First-principles data

At the PET-OMat-S (machine-learned potential) level, Nd$_2$V$_2$O$_7$ (neodymium vanadium oxide) (Fd-3m) shows an average volume per atom of 13 Å³/atom.

At the PW91 level, CoSe (P63/mmc) shows an average DOS within approximately ±0.2 eV of the Fermi level of 0.908 states/eV per atom and a Fermi-surface average of v$_F$ of 3.224 10⁵ m/s.